Calculated properties

When the reaction O-H* + HfCp(NMe2)3 → O-Hf(C5H5)(NMe2)2* + HNMe2 (HfCp(NMe2)3 = (cyclopentadienyl)tris(dimethylamido)hafnium) at a full inhibitor layer of trimethoxy(phenyl)silane (bound by SiPh(OMe)3 + H* → SiC8H11O2* + CH4O; 2.1 per nm²) on amorphous SiO₂ surface bearing 4.1 OH groups per nm² (supercell area of 1.45 nm²) is calculated with r2SCAN+rVV10 (remark: an unconfirmed saddle; one patch of a glass that a learned potential made; the slab has a lower form), the partial charge of the reacting O atom at the transition state from Bader analysis is -1.59 e, the partial charge of the reacting H atom at the transition state from Bader analysis is 0.48 e, the partial charge of the reacting Hf atom at the transition state from Bader analysis is 2.42 e and the partial charge of the reacting N atom at the transition state from Bader analysis is -1.20 e.
When the reaction O-H* + WCl5 → O-WCl4* + HCl on amorphous Al₂O₃ surface bearing 7.2 OH groups per nm² (supercell area of 1.11 nm²) is calculated with r2SCAN+rVV10 (remark: one patch of a glass that a learned potential made; the slab has a lower form), the partial charge of the reacting O atom at the transition state from Bader analysis is -1.23 e, the partial charge of the reacting H atom at the transition state from Bader analysis is 0.52 e, the partial charge of the reacting W atom at the transition state from Bader analysis is 2.40 e and the partial charge of the reacting Cl atom at the transition state from Bader analysis is -0.52 e.
We ran r2SCAN+rVV10 on the reaction Ru(C5H5)* + H2 → RuH(C5H5)* + H* (with that H on an atom that held the fragment) on amorphous HfO2 with 6.7 OH per nm², carrying the product of O-H* + RuCp2 → O-Ru(C5H5)* + CpH (1.19 nm² cell) (remark: one patch of a glass that a learned potential made) and found that its partial charge of the reacting O atom at the transition state from Bader analysis is -1.29 e and its partial charge of the reacting Ru atom at the transition state from Bader analysis is 0.76 e.